DFT results

r2SCAN gives ZrTaTcOs in F-43m an electron-phonon resistivity at 300 K of 7 μΩ-cm.